| Formula | Symmetry | Method | Remark | Maximum zone-center phonon frequency (no LO-TO splitting) [1/cm] |
|---|---|---|---|---|
| La3P2 | R-3m | PBEsol | without LO-TO splitting | 270 |
| TiMnRhGe | F-43m | r2SCAN | without LO-TO splitting | 266 |
| Ca2Ir2Al3 | C2/m | PET-MAD-S 1.6 (machine-learned potential) | without LO-TO splitting | 368 |
| Ir4Rh5Ni | P4/mmm | MACE-MPA-0 (machine-learned potential) | without LO-TO splitting | 227 |
| MgYGe | I4/mmm | AM05 | without LO-TO splitting | 317 |
| Sc3RhCo2Ge3 | Amm2 | PBEsol | without LO-TO splitting | 314 |
| K4H3F | I4/mmm | PBEsol | without LO-TO splitting | 639 |
| Sc4Au3In | R-3m | PBEsol | without LO-TO splitting | 221 |
| Li3YAs2 | P-3m1 | PET-MAD-S 1.6 (machine-learned potential) | without LO-TO splitting | 434 |
| ordered Ba0.5Sr1.5Zn | C2/m | PBEsol | without LO-TO splitting | 158 |
| YMnSiN | P4/nmm | MACE-MPA-0 (machine-learned potential) | without LO-TO splitting | 762 |
| Zr5FeZn4 | P4/mmm | PBEsol | without LO-TO splitting | 225 |